First-principles data

| crystal | space group | case | functional | remark | result |
|---|---|---|---|---|---|
| Ni4Pd3Co2 | C2/m | (001) surface, 11.0 Å film | r2SCAN+rVV10 | - | computed band gap 0.00 eV |
| Tl2MnSnCl6 | R-3 | - | r²SCAN | not the ground state | lattice constant a 7.508 Å; lattice constant c 17.52 Å; density 4.631 g/cm³; mean distance to the nearest neighbour 2.693 Å; shortest distance between two atoms 2.522 Å |
| Cu2YLaO2Te2 | P4mm | bromine-for-tellurium substitution (Br_Te) (site 1 of 2), 1 in 8 | SG4 | - | computed widest gap near the Fermi level 0.776 eV; computed gap between filled and empty levels 0.000 eV |
| Sn4Cu2Ag | R-3m | - | SOGGA | doubtful: it includes the strain energy of another functional's geometry | formation energy -0.05 eV/atom |